Computed values

HfMnSi2 (space group Immm) / PBE / atomic volume: 14.3 Å³ per atom